Simulation summary

revPBE predicts that monoclinic Al₄P₃As (space group Cm) (-3.6% uniaxial strain along [010], other dimensions held) has a reciprocal of the direction-averaged inverse hole effective mass of 0.334 m_0.
WC gives Na3AlCSe (space group Ima2) (-1% biaxial strain in the (001) plane) a reciprocal of the direction-averaged inverse hole effective mass of 1.632 m_0.